low-density non-crystalline InGaZnO4 (mass density 5.24 g/cm³), O atom (bonded to 2 In and 1 Zn at 1.85 to 2.10 Å), defect-free, melt-quenched sample 3 by r²SCAN with semicore states (remark: such values missed their lab check; a learned potential made the glass) => oxygen-17 quadrupolar coupling C_Q 4.83 MHz